Computed values

1. vitreous Hf2Si2O5N2, reaction Si-O + NH3 → Si-NH2 + H-O of one molecule with one Si-O bond, at one 1.59 Å bond picked for a low transition state, with the attacked Si bonded to 3 O and 1 N, and the leaving O to 1 Si and 1 Hf at an angle of 132° to the bond, in the product: r2SCAN+rVV10 (remark: a learned potential made the glass; other bonds change too) Bader atomic charge Q of the attacked silicon centre 3.16 e, net Bader charge on the departing O -1.33 e, atoms-in-molecules (AIM) net charge of the molecule's nitrogen -1.64 e, Bader charge on the transferred H atom 0.63 e
2. a-SiOCN (11 at.% H, Si40O40N18C10H14 supercell), reaction Si-C + CH3OH → Si-OCH3 + H-C of one molecule with one Si-C bond, at one 1.98 Å bond picked for a low transition state and for a low product, with the attacked Si bonded to 2 O, 1 N and 1 C, and the leaving C to 2 H and 2 Si at angles of 97°, 109° and 140° to the bond, at the transition state: r2SCAN+rVV10 (remark: the glass is a bond-switching model) Bader atomic charge Q of the attacked silicon centre 3.06 e, net Bader charge on the departing C -1.21 e, atoms-in-molecules (AIM) net charge of the molecule's oxygen -1.32 e, Bader charge on the transferred H atom 0.67 e